At the r2SCAN+rVV10 level, the (100) surface plane of rock-salt scandium nitride in Fm-3m, cubic shows an ionization energy of 3.74 eV.
According to r2SCAN+rVV10, the (001) surface plane of F7 K1 O4 Re2 in P2/c, monoclinic has an ionization energy of 9.26 eV.